First-principles data

| Compound | Case | Method | Atomic volume [Å³ per atom] |
|---|---|---|---|
| Nowotny–Juza LiZnAs | at a pressure of 4.5 GPa | LDA | 15 |